DFT results

## C2 N2 Ni1 S1 Se1 [Cm, no. 8], uniaxial [010] strain of -1.5%
r2SCAN+SOC results
max. atomic spin moment ms: 1.431 μB
magnitude of the largest atomic orbital magnetic moment: 0.072 μB